crystal	space group	case	method	remark	result
ordered GeSe₀.₂₅S₀.₇₅	P-1	Auᵢ, an ordered alloy	HSE06 hybrid DFT	a lower state may be missing; this method missed its lab check	highest stable defect charge state 1 e; lower end of the stable charge-state range -1 e
rhombohedral lanthanum aluminate	-	In_Al	r2SCAN with HSE06 band edges	-	highest stable defect charge state 1 e; lower end of the stable charge-state range 0.00 e
alpha-alumina	-	Er_Al	DD-RSH-CAM	a further charge may be stable	highest stable defect charge state 1 e
ferroelectric LiTaO3	R3c	Nb on Ta's site	HSE06 hybrid DFT	the carriers may be the host's own; a charge may not be stable; a further charge may be stable	highest stable defect charge state 3 e
ordered Mg₀.₁₂₅Zn₀.₈₇₅Se	F-43m	Li_Mg, an ordered alloy	r2SCAN with HSE06 band edges	this method missed its lab check	highest stable defect charge state 0.00 e; lower end of the stable charge-state range -1 e
galena (PbS)	Fm-3m	interstitial Li	r2SCAN+rVV10 with HSE06 band edges	a lower state may be missing; this method missed its lab check	highest stable defect charge state 1 e; lower end of the stable charge-state range 0.00 e
ferroelectric lithium niobate	R3c	Pd_Li	r2SCAN with HSE06 band edges	a further charge may be stable	highest stable defect charge state 3 e; lower end of the stable charge-state range -1 e
ordered PbZr₀.₅Ti₀.₅O₃	R3m	Ni_Ti	r2SCAN with HSE06 band edges	a charge may not be stable; this method missed its lab check	highest stable defect charge state 2 e
zinc-blende boron phosphide	F-43m	F_P	DD-RSH-CAM	a charge may not be stable	highest stable defect charge state 2 e
ordered AlSb₀.₇₅As₀.₂₅	P-43m	Na_Al, an ordered alloy	r2SCAN+rVV10 with HSE06 band edges	a further charge may be stable	highest stable defect charge state 0.00 e; lower end of the stable charge-state range -2 e
monoclinic As2Se3	P21/c	Ni on As's site, on the 4e site with 3 Se neighbours at a mean 2.42 Å	HSE06 hybrid DFT	this method missed its lab check	highest stable defect charge state 1 e; lower end of the stable charge-state range -1 e
ordered AlSb₀.₁₂₅As₀.₈₇₅	F-43m	Oᵢ, an ordered alloy	r2SCAN with HSE06 band edges	a lower state may be missing	highest stable defect charge state 1 e; lower end of the stable charge-state range -2 e
ordered ZnSe₀.₂₅S₀.₇₅	P-43m	Sb_Zn, an ordered alloy	DD-RSH-CAM	-	highest stable defect charge state 3 e; lower end of the stable charge-state range -1 e
zinc-blende cadmium telluride	F-43m	Er_Cd	r2SCAN+rVV10 with HSE06 band edges	this method missed its lab check	highest stable defect charge state 1 e; lower end of the stable charge-state range 0.00 e
magnesium aluminate spinel	-	Er_Mg	DD-RSH-CAM	a lower state may be missing; the carriers may be the host's own; a further charge may be stable; this method missed its lab check	highest stable defect charge state 1 e
ordered In₀.₅Al₀.₅P	P-4m2	Sb_In	DD-RSH-CAM	-	highest stable defect charge state 2 e